Calculated properties

Q: What does r2SCAN give for an O atom (neighbours Ga at 1.90 Å (which has 4 O), In at 2.12 Å (5 O), In at 2.30 Å (5 O), In at 2.59 Å (6 O); 3.93 Å from the defect) at an O vacancy (charge +2; the missing O was bonded to 1 In, 1 Ga and 1 Zn; nearest metals In at 2.2 Å, Ga at 2.4 Å, Zn at 2.7 Å, Zn at 2.8 Å and In at 3.2 Å) in amorphous-phase InGaZnO₄ (remark: such values missed their lab check; a learned potential made the glass; the sign means little, as η is near 1)?
A: The ¹⁷O quadrupolar coupling constant C_Q is 3.57 MHz and the quadrupolar asymmetry parameter η_Q is 0.86.

Task: estimate the HSE06 on r²SCAN geometries result for an O atom (bonded to 1 Ga and 2 Zn; 3.04 Å from the defect) at an O vacancy (charge +2; the missing O was bonded to 3 In and 1 Ga; nearest metals Ga at 2.2 Å, In at 2.3 Å, In at 2.4 Å, In at 2.5 Å and Zn at 3.2 Å) in a-InGaZnO (In:Ga:Zn = 3:1:2) (remark: such values missed their lab check; a learned potential made the glass).
Answer: ¹⁷O quadrupolar coupling constant C_Q 5.20 MHz

Task: estimate the HSE06 on r²SCAN geometries result for an O atom (bonded to 2 In, 1 Ga and 1 Zn; 4.00 Å from the defect) at an O vacancy (charge +2; the missing O was bonded to 2 In and 1 Ga; nearest metals In at 2.2 Å, Ga at 2.7 Å, Zn at 2.7 Å, In at 2.7 Å and Zn at 3.0 Å) in a-InGaZnO (In:Ga:Zn = 2:1:1) (remark: such values missed their lab check; a learned potential made the glass).
Answer: ¹⁷O quadrupolar coupling constant C_Q 3.07 MHz

Q: What does r2SCAN give for an O atom (bonded to 1 Ga and 3 Zn at 1.86 to 2.19 Å) in a-InGaZnO (In:Ga:Zn = 1:1:2) (pristine structure from quench run 4) (remark: such values missed their lab check; a learned potential made the glass; the sign means little, as η is near 1)?
A: The ¹⁷O quadrupolar coupling constant C_Q is -2.97 MHz and the quadrupolar asymmetry parameter η_Q is 0.98.

Task: estimate the HSE06 on r²SCAN geometries result for an O atom (bonded to 1 In, 1 Ga and 1 Zn; 3.88 Å from the defect) at interstitial H (charge +1; as a hydroxyl; nearest metals Zn at 2.3 Å, Zn at 2.3 Å, Zn at 2.7 Å, Zn at 2.7 Å and Ga at 2.8 Å) in a-InGaZnO (In:Ga:Zn = 2:1:3) (remark: such values missed their lab check; a learned potential made the glass; the sign means little, as η is near 1).
Answer: ¹⁷O quadrupolar coupling constant C_Q 4.41 MHz

Task: estimate the HSE06 on r²SCAN geometries result for an O atom (neighbours Ga at 1.84 Å (which has 5 O), Ga at 1.86 Å (4 O), Ga at 1.88 Å (5 O); 2.57 Å from the defect) at interstitial H (charge -1; as H on metal; nearest metals Ga at 1.6 Å, Ga at 2.8 Å, Ga at 2.9 Å, Ga at 3.0 Å and Ga at 3.2 Å) in amorphous-phase Ga₂O₃ (remark: such values missed their lab check; a learned potential made the glass; usually not the lowest form at this charge).
Answer: ¹⁷O quadrupolar coupling constant C_Q 3.77 MHz and quadrupolar asymmetry parameter η_Q 0.11

Q: What does HSE06 on r²SCAN geometries give for an O atom (bonded to 1 Ga and 2 Zn; 3.27 Å from the defect) at interstitial H (charge +1; as a hydroxyl; nearest metals Zn at 2.4 Å, Ga at 2.5 Å, Zn at 2.6 Å, Zn at 2.8 Å and Zn at 2.9 Å) in a-InGaZnO (In:Ga:Zn = 1:3:6) (remark: such values missed their lab check; a learned potential made the glass)?
A: The ¹⁷O quadrupolar coupling constant C_Q is 5.63 MHz.

Task: estimate the r2SCAN result for an O atom (bonded to 2 In and 1 Ga at 1.85 to 2.09 Å) in a-InGaZnO (In:Ga:Zn = 1:3:2) (pristine structure from quench run 4) (remark: such values missed their lab check; a learned potential made the glass).
Answer: ¹⁷O quadrupolar coupling constant C_Q 4.44 MHz and quadrupolar asymmetry parameter η_Q 0.23

Q: What does r2SCAN give for an O atom (bonded to 4 In at 2.09 to 2.52 Å) in amorphous-phase In₂O₃ (pristine structure from quench run 1) (remark: such values missed their lab check; a learned potential made the glass)?
A: The ¹⁷O quadrupolar coupling constant C_Q is 2.34 MHz and the quadrupolar asymmetry parameter η_Q is 0.18.

Task: estimate the r2SCAN result for an O atom (bonded to 1 In, 1 Ga and 1 Zn; 2.89 Å from the defect) at interstitial H (charge +1; as a hydroxyl; nearest metals Zn at 2.3 Å, Zn at 2.4 Å, Zn at 2.8 Å, In at 2.9 Å and Zn at 2.9 Å) in a-InGaZnO (In:Ga:Zn = 4:2:3) (remark: such values missed their lab check; a learned potential made the glass; the sign means little, as η is near 1).
Answer: ¹⁷O quadrupolar coupling constant C_Q -3.21 MHz and quadrupolar asymmetry parameter η_Q 0.98

Task: estimate the LAK on r²SCAN geometries result for an O atom (bonded to 1 In, 2 Ga and 1 Zn at 1.88 to 2.28 Å) in amorphous In-Ga-Zn oxide (In:Ga:Zn = 1:2:1) (defect-free, quenched sample 3) (remark: such values missed their lab check; a learned potential made the glass).
Answer: ¹⁷O quadrupolar coupling constant C_Q 1.17 MHz